NpCu2As2 [P-3m1, No. 164] was studied in DFT-r2SCAN, where its atomic volume equals 19 A^3/atom. Ni6Sn2GeSi [Pmm2, No. 25] was studied in DFT-PBEsol, where its atomic volume equals 13 A^3/atom. Ca6MoH12 [R-3] was studied in r²SCAN+rVV10, where its atomic volume equals 13 A^3/atom. Within DFT-r2SCAN, In4TiGe3O14 [P21, No. 4] is found to have an atomic volume of 11 A^3/atom.